Computed values

formula, symmetry, case, theory, a-axis κ_ph within one 100 nm crystallite [W/m-K], b-axis lattice thermal conductivity of a single 100 nm grain [W/m-K], intragranular κ_lat along the c axis (grain size 100 nm) [W/m-K]
AgZnPS4, I-4, at 600 K, r²SCAN, 0.66, 0.66, 0.67
monoclinic MgSn₂Se₄, No. 12, at 300 K, r²SCAN+rVV10, 0.65, 0.97, 0.73